Calculated properties

When monoclinic Ag6Cu (space group C2/m) is calculated with vdW-DF2 (remark: doubtful), the density of states within about 0.2 eV of the Fermi level is 0.248 states/eV per atom. When trigonal Co2Pb3 (space group P-3m1) is calculated with PBEsol+SOC, the density of states within about 0.2 eV of the Fermi level is 0.889 states/eV per atom, the largest spin moment on one atom is 0.704 μB and the largest orbital moment on one atom, in size is 0.098 μB.